YNi4Ge (Cmmm) was studied in r2SCAN, where its colour CIELAB (L*) equals 82, its colour CIELAB (a*) equals 0.00, its colour CIELAB (b*) equals 7 and its colour CIELAB (C*) equals 7. Within r2SCAN, Hf3Zr3AuSb2 (P-62m) is found to have a colour CIELAB (L*) of 78, a colour CIELAB (a*) of -3, a colour CIELAB (b*) of 5 and a colour CIELAB (C*) of 5. MnSi2 (P4/mmm) was studied in r2SCAN, where its colour CIELAB (L*) equals 72, its colour CIELAB (a*) equals 1, its colour CIELAB (b*) equals 1 and its colour CIELAB (C*) equals 1. Mn2ScO6 (P-31m) was studied in r2SCAN+U, where its colour CIELAB (L*) equals 51, its colour CIELAB (a*) equals -1, its colour CIELAB (b*) equals -8 and its colour CIELAB (C*) equals 8.